Calculated properties

Formula	System	Method	Remark	Ionization energy from the bulk VBM at the surface with the higher vacuum level [eV]	IE from the bulk valence band edge (lower-E_vac face) [eV]
m-Hf0.5Zr0.5O2 (110) slab in vacuum (P21/c, 8 cation layers)	Hf and Zr in alternate planes, with 3 × (O added as a peroxide) on each face per 38 Å² cell	one-shot HSE06 on r2SCAN+rVV10 orbitals and geometries	this method missed its lab check; the k-mesh can miss a band edge	9.16	8.66